Simulation summary

formula & symmetry & theory & result \\
\hline
Mg7V5O12 (magnesium vanadium oxide) & Cm & r2SCAN+U & ρ 4.43 g/cc; energy above the convex hull of competing phases 7 meV atom⁻¹ \\
Sr-Mg-Fe compound SrMgFe2 & I4/mmm & r2SCAN & ρ 4.16 g/cc; energy above the convex hull of competing phases 759 meV atom⁻¹; atomization energy per atom 2.49 eV atom⁻¹; Fermi-level density of states 0.39 per eV per atom \\
Mn4Al2B4O12Te & I-42m & r2SCAN+U & ρ 3.81 g/cc; energy above the convex hull of competing phases 9 meV atom⁻¹ \\
Cr-Rh compound CrRh4 & R-3m & r2SCAN & ρ 11.29 g/cc; energy above the convex hull of competing phases 85 meV atom⁻¹; atomization energy per atom 5.09 eV atom⁻¹; Fermi-level density of states 1.04 per eV per atom \\
K2IF & P4/nmm & r2SCAN & ρ 2.99 g/cc; atomization energy per atom 3.27 eV atom⁻¹ \\
YZrIrO6 (yttrium zirconium iridium oxide) & Pna21 & r2SCAN & ρ 6.99 g/cc; energy above the convex hull of competing phases 66 meV atom⁻¹; atomization energy per atom 6.37 eV atom⁻¹ \\
TaCrC (tantalum chromium carbide) & Cm & r2SCAN & ρ 10.66 g/cc; energy above the convex hull of competing phases 197 meV atom⁻¹; atomization energy per atom 6.61 eV atom⁻¹; Fermi-level density of states 0.32 per eV per atom \\
TaMo4C (tantalum molybdenum carbide) & P4/nmm & r2SCAN & ρ 11.20 g/cc; energy above the convex hull of competing phases 3 meV atom⁻¹; atomization energy per atom 6.58 eV atom⁻¹; Fermi-level density of states 0.57 per eV per atom \\
ZrB3 (zirconium boride) & P-3m1 & r2SCAN & ρ 5.18 g/cc; energy above the convex hull of competing phases 127 meV atom⁻¹; atomization energy per atom 6.74 eV atom⁻¹; Fermi-level density of states 0.10 per eV per atom \\
Mo2Sb3P2 & Pmmm & r2SCAN+rVV10 & ρ 6.91 g/cc; energy above the convex hull of competing phases 170 meV atom⁻¹; atomization energy per atom 4.17 eV atom⁻¹; Fermi-level density of states 0.46 per eV per atom \\
HfMnNiZn2Ge4 & P4/nmm & r2SCAN & ρ 7.99 g/cc; energy above the convex hull of competing phases 150 meV atom⁻¹; atomization energy per atom 3.80 eV atom⁻¹; Fermi-level density of states 0.34 per eV per atom \\
Pd5Te3 & Ama2 & r2SCAN+rVV10 & ρ 9.31 g/cc; energy above the convex hull of competing phases 18 meV atom⁻¹; atomization energy per atom 4.07 eV atom⁻¹; Fermi-level density of states 0.39 per eV per atom \\
AlTi3O6 (aluminum titanium oxide) & P2/c & r2SCAN & ρ 4.48 g/cc; atomization energy per atom 6.63 eV atom⁻¹; Fermi-level density of states 0.149 per eV per atom \\
Mo3N4 (molybdenum nitride) & P-31m & r2SCAN & ρ 7.61 g/cc; atomization energy per atom 5.69 eV atom⁻¹; Fermi-level density of states 0.224 per eV per atom \\
ScFe2Si2 (scandium iron silicide) & I4/mmm & r2SCAN & ρ 4.92 g/cc; atomization energy per atom 5.08 eV atom⁻¹; Fermi-level density of states 0.349 per eV per atom \\
CrThS3 (chromium thorium sulfide) & Pnma & r2SCAN & ρ 6.07 g/cc; atomization energy per atom 5.41 eV atom⁻¹ \\